| Compound | Symmetry | Case | Functional | Remark | Result |
|---|---|---|---|---|---|
| Mn2RhPb3(001) slab | Cmmm, No. 65 | slab: large | learned potential, on a structure that it relaxed and DFT didn't | - | machine-learning force field (MLFF) adsorption energy ΔE_ads of O at a geometry relaxed only with the MLFF -0.20 eV |
| Sr3SiCl2 | Immm, No. 71 | - | r²SCAN+rVV10 | - | volume per atom 30.6 Å³ per atom |
| zircon-type TaBO4(101) slab | - | - | band alignment in G0W0 (on r²SCAN's bands) | - | E_vac − E_VBM at the G0W0 level 8.51 eV; E_vac − E_CBM (G0W0, most stable face) 2.83 eV |
| La3Pt2Cu(101) slab | Pnma, No. 62 | - | RPBE | on (101), next to Cu and La | RPBE dissociative adsorption energy of N2 (adjacent fragments) -3.21 eV |